## orthorhombic KNaGa<sub>2</sub>Sb<sub>8</sub> (Pmn2<sub>1</sub>, No. 31), (010) facet
r²SCAN+rVV10 results
surface energy: 0.65 J/m²

## NbTe5 (Cmcm), (021) surface
r²SCAN+rVV10 results
surface energy: 0.26 J/m²

## La2TaNbO2N4 (P1), (110) surface
r²SCAN results
surface energy: 1.42 J/m²

## rhombohedral CaGe<sub>2</sub>As<sub>2</sub> (R-3m, No. 166), (01-12) facet
r²SCAN+rVV10 results
surface energy: 0.55 J/m²

## rhombohedral ScTi<sub>2</sub>B<sub>4</sub>C (R-3m, No. 166), (01-15) facet
r²SCAN results
surface energy: 2.95 J/m²

## hexagonal Mg<sub>6</sub>GaGe<sub>2</sub> (P-62m, No. 189), (30-32) facet
r²SCAN results
surface energy: 0.81 J/m²

## chalcopyrite CdSiAs<sub>2</sub>, (110) facet
r²SCAN results
surface energy: 0.62 J/m²

## hexagonal Sc<sub>2</sub>ReTc<sub>3</sub> (P6<sub>3</sub>/mmc, No. 194), (10-10) facet
r²SCAN results
surface energy: 2.33 J/m²